{"formula": "CuPt-ordered InAs0.5P0.5", "case": "Fe-for-In substitution (FeIn), site 3a at 0 0 0.5, in the growth that favours it most", "xc": "r2SCAN+rVV10 with HSE06 band edges", "E_form at the VBM (q = +1) [eV]": 2.51, "E_form at the VBM (q = 0) [eV]": 1.77, "E_form at the VBM (q = -1) [eV]": 2.41, "E_form at the VBM (q = -2) [eV]": 3.92}
{"formula": "InLiK2As2", "sg": "Cmce", "case": "Ba-for-K substitution (BaK), site 8f at 0 0.17 0.73, in the growth that favours it most", "xc": "r2SCAN+rVV10 with HSE06 band edges", "E_form at the VBM (q = +1) [eV]": -0.54, "E_form at the VBM (q = 0) [eV]": 0.86}